Computed values

formula, space group, method, result
Ta2CBr2, R-3m, r2SCAN+rVV10, formation energy -0.82 eV/atom
RbGe3AsS5, Cc, r2SCAN+rVV10, calculated band gap 1.49 eV
lithium calcium hydride (LiCaH3), Imma, DFT (r2SCAN), density 1.71 g/cm³; cohesive energy 2.70 eV/atom
KTa(PO4)2, C2/m, DFT (r2SCAN), formation energy -2.65 eV/atom